crystal; symmetry; case; method; remark; electron affinity [eV]
ordered AgCl0.5Br0.5; Fmm2; (010) slab, 17.7 Å film; WC; -; 4.45
MgPb3SnS5; R3m; (11-20) slab, 8.1 Å film; HSEsol; doubtful: the cells may differ in a second way, such as a distortion that only some of them made, so their differences needn't come from the stated change; 3.02
ScCuSe2; C2/m; (110) surface, 11.1 Å film; PBEsol; -; 4.26
Bi2SbGaTe6; Pm; two-dimensional (2D) nanosheet, 1 layer; HSEsol; doubtful: this k-mesh is coarse for a metal; 4.84
PbFAt; -; Ge_Pb in a sheet, 1 in 8; PBEsol; doubtful; 4.33
MgZn2WN4; I-42m; (100) slab, 9.4 Å film; N12; -; 5.12
ordered In0.2Al0.8N; I-4; (100) slab, 3.5 Å film; r2SCAN+SOC; -; 5.16
LuSeO3Cl; Pnma; (010) slab, 3.4 Å film; HSE06; -; 1.86